Computed values

Compound, Symmetry, System, Functional, Remark, Formation energy [eV]
Al4N3P, Cmc21, "neutral N vacancy (site 1 of 2), 48-atom cell, from the pure elements", HSE06 hybrid DFT, -, 4.13
VZn2Ga, #123, "neutral Zn-on-Ga antisite defect, pure-element reservoirs, 32-atom supercell", rMS-RPBEl, doubtful: it includes the strain energy of another functional's geometry, 0.24
Pt8Cu, I4/mmm, "neutral Pt vacancy (next to 2 Cu and 10 Pt), 27-atom cell, Pt-rich", r2SCAN meta-GGA, -, 1.01
Si, C2/m, "neutral O interstitial, 54-atom cell, from the pure elements", optB88-vdW, doubtful: it includes the strain energy of another functional's geometry, -3.40